crystal & symmetry & case & method & remark & result \\
\hline
m-hafnium oxide & - & $\mathrm{v_{Hf}}$-$\mathrm{H_{i}}$ pair, net charge -1 e & DFT (r2SCAN) & - & Bader effective charge of an individual O atom at a distance of 1.5 Å from the defect center -1.33 e; Bader effective charge of an individual O atom at a distance of 2.1 Å from the defect center -1.30 e; average net Bader charge of 2 oxygen atoms at a distance of 2.2 Å from the defect centre -0.71 e; Bader effective charge of an individual O atom at a distance of 2.4 Å from the defect center -1.29 e; Bader effective charge of an individual O atom at a distance of 2.8 Å from the defect center -1.29 e; Bader effective charge of an individual O atom at a distance of 3.0 Å from the defect center -1.29 e \\
a bilayer of α-In2Se3 (fourfold side up) on α-In2Se3 (fourfold side down) in AbBcA CaBbC stacking & - & sites lettered from the bottom, anions in capitals & HSE06-D3(BJ) on r²SCAN+rVV10 geometries & not checked against measurements; sensitive to the layer spacing, which this method didn't relax & energy relative to AbBcA BcAaB stacking 16.91 meV per unit cell \\
SiH$_{2}$(OH)-AsH$_{2}$ in an aqueous medium & - & unreacted, with the bond to be attacked shown as a dash & ωB97M-V/SMD//B3LYP-D4 & - & WBI of the Si–As bond to the leaving group 0.99; IAO atomic charge at the Si centre 0.97 e; charge of the departing As atom in the intrinsic atomic orbital basis -0.09 e; E$_{HOMO}$ -9.138 eV; orbital energy of the possibly diffuse LUMO 1.042 eV \\
Y$_{3}$Ni$_{6}$Ga$_{2}$ & Im$\bar{3}$m & after r2SCAN structural relaxation & r²SCAN + Boltzmann transport with a constant mean free path & this method missed its lab check; the bands' parts of the mean Hall coefficient nearly cancel, so unequal scattering could change even its sign & low-field Hall coefficient R$_{0}$ at T = 295 K -0.180 ×10⁻¹⁰ m³/C \\
rs-AlN with 41.7 cation% Cr & - & zero pressure, one Al$_{28}$Cr$_{20}$N$_{48}$ SQS & DFT (r2SCAN) & the same calculation in r2SCAN+rVV10 missed its lab check; an electronic state is unsure; a structure has almost no gap, so the k-mesh may be too coarse; sensitive to the k-mesh or electronic state & energy above the wurtzite phase -150.3 meV per formula unit \\
gas-phase reaction CoCl2(OMe2) → CoCl2 + Me2O & - & - & a collision-limit estimate on r²SCAN-D4//PBE0-D3(BJ) & not checked against measurements & upper bound on log10(k∞/s⁻¹) at 200 °C 8.4; upper bound on log10(k∞/s⁻¹) at 300 °C 9.8; upper bound on log10(k∞/s⁻¹) at 400 °C 10.8 \\
gas-phase reaction CH3OH → CH3 + OH & - & - & rev-vdW-DF2//PBE0-D3(BJ) & - & reaction enthalpy Δ$_{r}$H at T = 298 K 395.2 kJ/mol \\
interstitial O$_{2}$ molecule in 2:3:1 amorphous In-Ga-Zn oxide (ratio In:Ga:Zn) & - & in the configuration beside a void that for defect charge 0 is triplet-state O$_{2}$, one oxygen atom having a 2.56 Å bond to indium and the other no bond to a metal & HISS & a learned potential made the glass; not checked against measurements, and a related check on crystals missed; one site in one model & trap depth E$_{c}$ − E$_{t}$ (0/2−) 1.04 eV; trap depth E$_{c}$ − E$_{t}$ (0/−) 1.00 eV; trap depth E$_{c}$ − E$_{t}$ (−/2−) 1.09 eV \\
fcc Rh(111) junction with an C areal density of 12.4 × 10¹⁸ m⁻² between the two Rh leads & - & layers from bottom to top, close-packed rows in parallel, the two leads related by a twin & RPBE & the same calculation in r2SCAN missed its lab check; an idealized interface; a lower structure may exist & W$_{sep}$,min 2.87 J/m2 \\
IrF$_{6}$ on Ir(111) & - & - & rev-vdW-DF2 & this method missed its lab check on binding energies & Gibbs adsorption energy within the harmonic approximation at 200 °C and 10 Pa -1.12 eV; Gibbs adsorption energy within the harmonic approximation at 300 °C and 10 Pa -0.88 eV; Gibbs adsorption energy within the harmonic approximation at 400 °C and 10 Pa -0.64 eV \\
Sn(NMe2)4 adsorbed on Mo(110), with half a layer of O in threefold hollows (2×1) & - & molecular adsorbate, areal density 0.89 nm⁻² & rev-vdW-DF2 & not checked against measurements & ΔE$_{ads}$ (negative means binding) -2.40 eV \\
interstitial H in a non-crystalline In-Ga-Zn mixed oxide (In:Ga:Zn = 2:2:1 by moles of metal) & - & mean over 4 sites with 1 In + 1 Ga + 1 Zn around the hydroxyl's O & hybrid DFT (HSE06) & a learned potential made the glass; not checked against measurements & lowest one-hop O–O proton transfer barrier, q = +1 0.61 eV \\